DFT results

According to r2SCAN+rVV10, Ho2CTe (R-3m) has a volumetric mass density of 9.04 g/cm^3, an E_compound − E_competing phases of 6 meV per atom and a density of states at the Fermi level of 0.10 per eV per atom.

According to r2SCAN+U+rVV10, CuGdKO3 (C2/m) has a maximum local moment m_max of 6.86 μ_B, a μ_0M of 0.00 T and a FM stabilisation energy against the most favourable competing order of -81 meV per magnetic atom.

According to r²SCAN, PtAgO2 (P2/m) has a bulk modulus B_0 of 143 GPa.

At the r²SCAN level, NiZr3O(001) (Cmcm) (ISPIN = 1) shows an electron work function of 3.13 eV.

According to HSE06, AlBaSi5O2N7 (P1) has a calculated E_g^dir of 5.73 eV.

At the UppASD on a fit to orders in HSE06 level, NaFeO2 (Pna21) shows a T_N used for spin dynamics of 953 K, a frequency at the top of the magnon spectrum at 300 K of 25.1 THz and a highest-energy magnon linewidth at 300 K of 1.3 THz.

At the r²SCAN level, GaPd7 (Fm-3m) shows a volumetric mass density of 11.46 g/cm^3, an E_compound − E_competing phases of 25 meV per atom, a cohesive energy per atom of 4.18 eV atom⁻¹ and a density of states at the Fermi level of 1.35 per eV per atom.

At the r²SCAN level, chalcopyrite BeSiAs2 shows a ΔH_f of -0.30 eV atom⁻¹.